| formula | symmetry | case | experiment | method | result |
|---|---|---|---|---|---|
| AlNi6Nb | P4/mmm | - | - | r2SCAN | D_calc 8.54 g/cc; decomposition energy (negative if stable) -8 meV per atom; atomisation energy per atom 5.12 eV atom⁻¹; DOS(E_F) 0.16 per eV per atom |
| NpSrF6 | P21/m | - | - | r2SCAN | D_calc 6.65 g/cc; decomposition energy (negative if stable) -15 meV per atom; atomisation energy per atom 5.56 eV atom⁻¹ |
| TiZnCu2Se4 | I-4 | - | - | r²SCAN+rVV10 | D_calc 5.33 g/cc; decomposition energy (negative if stable) 83 meV per atom; atomisation energy per atom 3.90 eV atom⁻¹ |
| BiNi3SbSe2 | R-3m | - | - | r2SCAN | D_calc 8.45 g/cc; atomisation energy per atom 3.56 eV atom⁻¹; DOS(E_F) 0.42 per eV per atom |
| vanadium(III) oxyfluoride | P42/m | - | VOF (rutile, P42/mnm): density = 4.41 g/cm³ (X-ray density, X-ray cell) | r²SCAN+U | D_calc 4.36 g/cc; decomposition energy (negative if stable) -30 meV per atom |
| NiKH3 | Pm-3m | - | - | PBE | D_calc 3.46 g/cc; decomposition energy (negative if stable) 182 meV per atom; atomisation energy per atom 2.49 eV atom⁻¹; DOS(E_F) 0.22 per eV per atom |
| SnMo2Ti | Ama2 | nonmagnetic calculation | - | r2SCAN | D_calc 8.91 g/cc; atomisation energy per atom 4.98 eV atom⁻¹; DOS(E_F) 0.40 per eV per atom |
| Mg2Co3Cu | P63/mmc | - | - | PBE | D_calc 5.88 g/cc; decomposition energy (negative if stable) 46 meV per atom; atomisation energy per atom 3.61 eV atom⁻¹; DOS(E_F) 0.89 per eV per atom |
| PbLi2K2O4 | C2/m | - | - | r2SCAN | D_calc 4.97 g/cc; decomposition energy (negative if stable) -8 meV per atom; atomisation energy per atom 3.70 eV atom⁻¹ |
| Rh7Y4Ge6 | Im-3m | - | - | r2SCAN | D_calc 8.60 g/cc; decomposition energy (negative if stable) -33 meV per atom; atomisation energy per atom 5.58 eV atom⁻¹; DOS(E_F) 0.51 per eV per atom |
| TiCoAuZn | P4/nmm | - | - | r2SCAN | D_calc 10.72 g/cc; decomposition energy (negative if stable) -19 meV per atom; atomisation energy per atom 3.93 eV atom⁻¹; DOS(E_F) 0.44 per eV per atom |
| V2SiO4 | Fd-3m | - | - | PBE+U | D_calc 4.46 g/cc |